DFT results

the reaction N2H4* → NH2NH* + H* on Ir(111) precovered with 2.5 Me-amd per nm², 1.61 nm² cell, Me-amd: N,N'-dimethylacetamidinate; r2SCAN+rVV10//rev-vdW-DF2 (remark: the same calculation in rev-vdW-DF2 missed its lab check on clean surfaces' barriers; any barrier to entering the layer is left out); energy of the transition state relative to the gas-phase reactant: -0.75 eV